Simulation summary

Crystal & Case & Method & Remark & Log10 of the uptake rate on nitrided Si over that on HfO2 (250 °C) & Log10 of the uptake rate on nitrided Si over that on HfO2 (400 °C) & Log10 of the uptake rate on nitrided Si over that on HfO2 (550 °C) \\
\hline
Si(100)-(2×1), with one NH2 and one H on each dimer, and every NH2 on the same side of the row versus amorphous HfO2 with 6.7 OH per nm² & initial uptake of MoO2Cl2 with no inhibitor, precursor at 10 Pa & transition-state theory on r2SCAN+rVV10 (no better than guessing on published processes) & this method missed its lab check on sticking probabilities; first steps on ideal surfaces, not a film's selectivity; one patch of a glass that a learned potential made; this approach missed its lab check on selectivity & -0.8 & -1.6 & -2.1 \\